* 4H-SiC, pair made of a C-on-Si antisite defect and vanadium at the Si position, 4H polytype, charge 0, spin 1/2, on the quasi-cubic site of Si and the quasi-cubic site of Si, about C1 symmetry, nucleus: Si with 4 C at 1.87 to 1.89 Å, 3.06 Å from the atom with the most spin: DD-PBE0 on HSE06 geometries (remark: the isotropic part lacks core polarization) isotropic part of the ²⁹Si hyperfine tensor -38.8 MHz, anisotropic ²⁹Si hyperfine constant b (A∥ = a + 2b) -2.12 MHz